Calculated properties

HSE06 on r²SCAN geometries gives an In atom (bonded to 6 O; 3.30 Å from the defect) at an O vacancy with one H 5.5 Å away (charge +1; as H on metal; the missing O was bonded to 1 In and 2 Ga; the metals nearest to the vacant site are Ga at 1.8 Å, Ga at 2.1 Å, In at 2.3 Å, Ga at 2.8 Å and Ga at 3.3 Å) in amorphous phase of In-Ga-Zn-O with 2:3:1 cation stoichiometry (remark: such values missed their lab check, which had only other elements; a learned potential made the glass) a quadrupole coupling C_Q of ¹¹⁵In of -256 MHz.
harmonic transition-state theory on RPBE//rev-vdW-DF2 predicts that SiH3Cl* dissociation to SiH2Cl* + H* on the Ru/Si termination of CsCl-type RuSi(110), Si-precovered at 14.4 nm⁻² (0.97 nm² cell) has a log10 of the reaction probability per collision from the gas (300 °C) of -12.7.
HSE06 ΔSCF on r²SCAN geometries gives a S dopant on an O site paired with a La dopant on a Hf site in m-HfO2 (charge +1, on the O site with 3 Hf at 2.04 to 2.14 Å, atom: S with 1 O at 1.72 Å, 4 Hf at 2.52 to 3.31 Å and 1 La at 3.23 Å, part of the defect) (remark: such values missed their lab check, which had only other elements) a core-level S 2p binding-energy shift (relative to S on O's site at charge 0) of 3.15 eV.
rev-vdW-DF2//r²SCAN+rVV10 gives the etch step *GaCl2 + *N + HF(g) + HF(g) → *GaCl2-F + *N-H + HF(g), where F is shared with Ga and Ga (HF splitting its H-F bond over GaCl2 and N, with a second HF as the proton's relay) on (0001) surface of GaN with an Cl : top-Ga ratio of 3 : 4 (1.05 nm² cell) (remark: not checked against measurements; the polar slab has an unscreened field) a co-adsorption energy of both molecules before reaction (negative if bound) of -0.72 eV.
PBEsol (partly with r²SCAN force constants) + T-matrix and Boltzmann transport gives an As dopant on an O site in wurtzite BeO (neutral, 1 unpaired electron, 1e20 defects/cm³, averaged over directions) (remark: the same calculation in r2SCAN missed its lab check; leaves out scattering by the defect's spin or reorientation; from a small supercell, whose images affect the defect strongly; rough, as an atom is too loosely held to be harmonic) a lattice thermal conductivity at 300 K (with only the defect's mass change) of 188 W/(m K) and a lattice thermal conductivity at 300 K (with only the defect's force-constant change) of 123 W/(m K).
r²SCAN+rVV10 predicts that ZrO2, polar orthorhombic Pca21 structure, O sublattice 1.56% vacant with no charge compensation ((001) film at +2% biaxial strain, Zr32O63 cell, uniform polarization reversal with oxygen crossing the cation planes, through Pbcm) (remark: not checked against measurements) has a switching barrier of 122.1 meV per formula unit, an energy of the reversed state relative to the start, with the dopants left in place of 0.0 meV per formula unit and a spontaneous polarization (half the charge switched along c) of 68.4 μC/cm².
r²SCAN+rVV10 gives the band of the O-H stretch of OH bonded to Hf (the 3rd highest in wavenumber of 3 such; one mode per cell) at the reacting site before the step Hf-O-H* + SiMe3(NMe2) → Hf-O-SiMe3* + HNMe2 (earlier: HfCl4 binds at O-H and loses Cl as HCl, then H2O replaces the grafted group's Cl with OH, releasing HCl (three times)) on α-cristobalite SiO2(101) with a single-silanol density of 4.9 nm⁻² (1.6 nm² cell) (remark: not checked against measurements) an infrared intensity (per cell, field normal to the surface) of 21 km/mol.
r²SCAN-D4//ωB97X-D3(BJ) predicts that the gas-phase dissociative electron attachment e⁻ + LaH(tBu)2 → LaH(tBu)⁻ + tBu (remark: not checked against measurements) has a thermochemical threshold energy at 0 K of 1.47 eV.
DD-r²SCAN predicts that Sb on Si's site next to a vacancy of Si in diamond cubic Si [Fd-3m] (in its lowest form at each charge) (remark: the spin is unsure) has a relaxation volume (charge 0) of -6.9 Å³, a slope of the formation energy with tensile biaxial strain in the (001) plane (charge 0, minimum over orientations) of -11 meV/%, a slope of the formation energy with tensile biaxial strain in the (001) plane (charge 0, maximum over orientations) of 183 meV/%, a slope of the formation energy with tensile strain under uniaxial stress along [110] (charge 0, minimum over orientations) of -16 meV/% and a slope of the formation energy with tensile strain under uniaxial stress along [110] (charge 0, maximum over orientations) of 174 meV/%.
r²SCAN+rVV10 predicts that perovskite (BaTiO3)_8 containing 1 Ba-site Sr and 1 Ti-site Hf (one quasi-random cell, stress-free, space group R3m) (remark: not checked against measurements) has a calculated band gap of 2.83 eV.
HSE06 on r²SCAN geometries predicts that an O atom (neighbours In at 2.08 Å (which has 5 O), Zn at 2.17 Å (4 O), In at 2.17 Å (5 O), In at 2.23 Å (6 O); 2.51 Å from the defect) at an O vacancy (charge 0; the missing O was bonded to 1 In, 1 Ga and 2 Zn; nearest metals Ga at 1.5 Å, Zn at 1.7 Å, Zn at 2.1 Å, In at 2.4 Å and Zn at 3.4 Å) in amorphous In-Ga-Zn oxide (In:Ga:Zn = 4:2:3) (remark: such values missed their lab check; a learned potential made the glass; the sign means little, as η is near 1) has a quadrupole coupling C_Q of ¹⁷O of -2.33 MHz and a field-gradient asymmetry η of 0.96.
RPBE at r²SCAN's lattice gives a Mg dopant on a Si site paired with a Cl dopant on a C site in 4H-SiC [P6_3mc] (4H polytype, charge 0, C1 symmetry, local vibrational mode: the only one, mostly of atoms other than the defect's Mg) (remark: may lie within the host's longitudinal optical band) a harmonic wavenumber of 959 cm-1.
PBEsol on HSE06 geometries predicts that a Zn dopant on an Al site paired with a Ga dopant on an Al site in AlN (charge +1, spin 1, about Cs symmetry, nucleus: N with 3 Al at 1.91 Å and 1 Zn at 2.15 Å, with the most spin) has an isotropic ¹⁴N hyperfine coupling a of 4.39 MHz, an axial ¹⁴N hyperfine coupling b (A∥ = a + 2b) of 7.63 MHz, a quadrupole coupling eQVzz/h of ¹⁴N of 3.08 MHz and a net spin on the atom (in its Voronoi cell) of 0.368 electrons.
DFT-r2SCAN gives an O atom (bonded to 2 In and 2 Zn at 2.03 to 2.17 Å) in amorphous In-Zn-O with In:Zn = 1:5 (defect-free, quenched sample 4) (remark: such values missed their lab check; a learned potential made the glass) a quadrupole coupling C_Q of ¹⁷O of 2.64 MHz and a field-gradient asymmetry η of 0.69.
HSE06 on r²SCAN geometries predicts that an O atom (bonded to 2 In and 2 Zn at 1.93 to 2.30 Å) in amorphous In-Ga-Zn oxide (In:Ga:Zn = 5:1:3) (defect-free, quenched sample 6) (remark: such values missed their lab check; a learned potential made the glass) has a quadrupole coupling C_Q of ¹⁷O of 2.75 MHz.
r²SCAN+rVV10 on rescaled r²SCAN geometries predicts that interstitial He (He_i) diffusion in TiAl3 [I4/mmm] (remark: not checked against measurements) has a migration barrier for diffusion within the (001) plane (without zero-point energy) of 0.74 eV and a migration barrier for diffusion within the (001) plane (with zero-point energy from r2SCAN) of 0.69 eV.